crystal & symmetry & case & theory & remark & E$_{form}$ [eV/atom] \\
\hline
HfS$_2$Se$_2$Ta & Cm & isolated sheet, thickness 1 layer & rev-vdW-DF2 & doubtful: it includes the strain energy of another functional's geometry & -1.2 \\
Sc$_{3}$Pt$_{2}$Ag$_{3}$ & P$\bar{6}$2m & - & rev-vdW-DF2 & doubtful: it includes the strain energy of another functional's geometry & -0.7 \\
Ti5SiCN3 & Imm2 & - & WC & doubtful: it includes the strain energy of another functional's geometry & -1.4 \\
CrMo$_{5}$Ge$_{2}$ & P$\bar{4}$m2 & - & OFR2 & doubtful: it includes the strain energy of another functional's geometry & -0.1 \\
Sr$_{6}$Te$_{3}$S$_{2}$Se & C2 & - & r2SCAN meta-GGA & - & -2.2 \\
Au$_{2}$In$_{2}$BiSb & P$\bar{4}$m2 & - & r2SCAN meta-GGA & - & -0.1 \\
In2AlP3 & Cmc21 & - & r2SCAN+SOC & doubtful: it includes the strain energy of another functional's geometry & -0.5 \\
Ti2V2AlN3 & P63/mmc & - & DFT-LDA & doubtful: it includes the strain energy of another functional's geometry & -1.6 \\
Mo$_{4}$As$_{5}$P & Cm & - & PET-OMat-S (machine-learned potential) & - & -0.3 \\
BaAu$_{11}$Zn & C2/m & - & DFT (PBEsol) & - & -0.2 \\
Zr$_{2}$SeS & Imma & - & r2SCAN meta-GGA & - & -1.5 \\
NbNi4Ag & F-43m & - & DFT-LDA & - & -0.2 \\
TiV$_{2}$Ir & F$\bar{4}$3m & - & r2SCAN meta-GGA & - & -0.5 \\
BaSrPBr & R3m & - & HSE06 hybrid DFT & - & -1.8 \\
Ni$_{2}$Pt$_{2}$Al$_{5}$Si$_{3}$ & Fmm2 & - & OFR2 & doubtful: it includes the strain energy of another functional's geometry & -0.6 \\
RhAg$_{7}$ & Fm$\bar{3}$m & - & r2SCAN meta-GGA & - & 0.1 \\
NbIr$_{2}$Rh & P4/mmm & - & HSE06 hybrid DFT & - & -0.8 \\
Cs$_{2}$Rh$_{2}$NiS$_{4}$ & Fmmm & - & DFT (PBEsol) & - & -0.7 \\
NiPt$_{5}$Al$_{2}$ & I4/mmm & - & DFT (PBEsol) & - & -0.7 \\
HfZrIr2W2 & Imm2 & - & DFT (PBEsol) & - & -0.5 \\
Y3In2N5 & Immm & - & LAK & doubtful: it includes the strain energy of another functional's geometry & -1.1 \\
sodium scandium diphosphate & C2 & - & r2SCAN meta-GGA & - & -2.9 \\
SrCaAs$_{2}$P$_{4}$ & P1 & - & OFR2 & - & -0.6 \\
HfTaFe2Ga10 & I4/mmm & - & PET-OMat-S (machine-learned potential) & - & -0.2 \\